First-principles data

We ran GAM on Ca2 Mn3 O16 Re1 (Cm) (remark: doubtful: it includes the strain energy of another functional's geometry) and found that its energy of mixing ΔE_mix (reference states: CaMn2O8 and CaRe2O8, both in space group P-3m1) is 0.435 meV/atom.
When a (0 1 0)-oriented surface of Hg2 Mg1 Te3 (Cc) (20.6-Å-thick slab) is calculated with DFT (PBEsol), the conduction band minimum below the vacuum level is 4.42 eV.
When Fe3 Ga2 (R-3m) is calculated with MACE-MPA-0 (machine-learned potential), the frequency of the lowest Γ-point optical mode (negative values denote imaginary frequencies) is 92.37 cm^-1.
When a (0 0 1)-oriented surface of Au2 Cu5 Pd4 (C2/m) (11.6-Å-thick slab) is calculated with DFT (PBEsol), the surface energy σ is 1.68 J m-2.
We ran hybrid DFT (HSE06) on a (1 1 0)-oriented surface of Al1 Mg1 Pt2 (P4/mmm) (6.1-Å-thick slab) and found that its calculated electronic band gap is 0.00 eV.
When a Zn atom occupying a W lattice site in barium tungsten oxide (BaWO4) (C2/c) (1 out of 4) is calculated with r²SCAN+rVV10 (remark: doubtful: it includes the strain energy of another functional's geometry), the substitution energy E_sub is 11.86 eV.
When Fe1 Ga1 Ir1 Ti1 (F-43m) is calculated with DFT (PBEsol), the C44 is 127.7 GPa, the Poisson's ratio νH in the Hill approximation is 0.289, the longitudinal sound velocity vl (polycrystalline) is 5.800 km/s, the transverse sound velocity vt of the polycrystalline aggregate is 3.159 km/s and the Debye temperature from elastic wave velocities is 445.9 K.
We ran hybrid DFT (HSE06) on a neutral S-on-Ag antisite in Ag1 Mn1 S4 Ti1 (Imma) (28-atom supercell, elemental reference states) (remark: doubtful: it includes the strain energy of another functional's geometry) and found that its defect formation enthalpy ΔHf is 1.67 eV.
When a (0 1 0)-oriented surface of Al2 As4 Ga3 P1 (Cm) (8.0-Å-thick slab) is calculated with HISS+SOC, the calculated min. direct gap is 2.060 eV.
When a (0 0 1)-oriented surface of La1 Rh1 Sn2 (Cmcm) (6.9-Å-thick slab) is calculated with DFT (r2SCAN), the nearest-neighbor distance averaged over all atoms is 2.800 Å, the geometric slab thickness excluding atomic radii is 4.973 Å and the shortest nearest-neighbor distance is 2.584 Å.
When a (11-20)-oriented surface of Pb3 Se2 Te1 (P-3m1) (8.8-Å-thick slab) is calculated with SevenNet-0 (machine-learned potential), the surface energy σ is 0.21 J m-2.
When La substituting for Y in Ba2YPdO6 (Fm-3m) (1 in 4) is calculated with optB86b-vdW, the density of states N(E) averaged over approximately EF ± 0.4 eV is 0.801 states/eV per atom.
We ran DFT (r2SCAN) on a (1 1 0)-oriented surface of Mg5 Ni1 (P4/mmm) (6.6-Å-thick slab) (remark: doubtful) and found that its density of states N(E) averaged over approximately EF ± 0.2 eV is 0.542 states/eV per atom.
When a (001)-oriented film of Mg1 Ru6 V5 (thickness ≈ 13 Å, indexed as {110} in the underlying cubic cell, Fe substituted for the outermost Ru) is calculated with DFT (r2SCAN) (remark: doubtful), the density of states N(E) averaged over approximately EF ± 0.2 eV is 0.731 states/eV per atom, the degree of spin polarisation around EF is -23.63 % and the maximum spin magnetic moment on a single atom is 2.617 μB.
We ran AM05 on a (001)-oriented film of As2 Ni5 Sn1 (with a thickness of about 11 Å, orientation given in the ordered crystal's own axes) and found that its vacuum work function is 4.86 eV.
We ran DFT (r2SCAN) on a (11-20)-oriented surface of C2 Ge1 Hf4 Si1 (P-6m2) (6.5-Å-thick slab) (remark: doubtful: the cell's symmetry or starting geometry may have kept it from a lower structure) and found that its density of states N(E) averaged over approximately EF ± 0.2 eV is 0.571 states/eV per atom.
We ran DFT (PBEsol) on Ag2 Hf1 Ta5 (P-4m2) and found that its density of states N(E) averaged over approximately EF ± 0.4 eV is 1.006 states/eV per atom and its energy of mixing ΔE_mix (reference states: Ta3Ag and Hf3Ag, both in space group Pm-3n) is -4.252 meV/atom.
When a (1 1 0)-oriented surface of Ir1 Nb1 Ta1 Ti1 (F-43m) (6.7-Å-thick slab) is calculated with DFT (PBEsol), the surface energy σ is 2.71 J m-2.
We ran DFT (PBEsol) on a (0 1 0)-oriented surface of Cr4 Ni1 (Fmmm) (3.9-Å-thick slab) and found that its density of states N(E) averaged over approximately EF ± 0.2 eV is 1.093 states/eV per atom.
When a vanadium atom occupying an Ir lattice site in rutile-type iridium(IV) oxide (1 out of 8) is calculated with TM (remark: doubtful: the run may have ended in a false, metastable or unconverged electronic or spin state), the density of states N(E) averaged over approximately EF ± 0.4 eV is 0.510 states/eV per atom, the net spin magnetisation per cell is 0.001 μB and the maximum spin magnetic moment on a single atom is 0.001 μB.
When a neutral vanadium-on-Mn antisite in Mn1 V4 W3 (P4/mmm) (supercell size: 32 atoms) is calculated with SOGGA11, the density of states N(E) averaged over approximately EF ± 0.4 eV is 0.812 states/eV per atom.
We ran hybrid DFT (HSE06) on a (100)-oriented film of Ca1 Ir1 P1 (ca. 8 Å thick, in the ordered crystal's own setting, outermost Ca sites occupied by Sr) and found that its density of states N(E) averaged over approximately EF ± 0.2 eV is 0.323 states/eV per atom and its maximum spin magnetic moment on a single atom is 0.075 μB.
We ran hybrid DFT (HSE06) on Ga4Se4TeS (Pmm2) and found that its ΔEf is -0.66 eV/atom.
We ran hybrid DFT (HSE06) on a Si atom occupying a P lattice site (site 4 of 6) in Al1 B2 P3 (P3m1) (1 out of 18) and found that its calculated E_LUMO − E_HOMO is 0.000 eV.